Simulation summary

crystal & space group & system & theory & remark & relative formation energy of Ti (most stable site = 0) under extreme Co-rich conditions, at which a native defect forms at no energy cost [eV] & relative formation energy of Ti (most stable site = 0) under extreme Si-rich conditions, at which a native defect forms at no energy cost [eV] & ΔE$_{f}$ relative to the most stable Ti site (midpoint chemical potentials) [eV] \\
\hline
CoSi & P2$_{1}$3 & Ti replacing Si & RPBE & not checked against measurements & 0.00 & 0.27 & 0.00 \\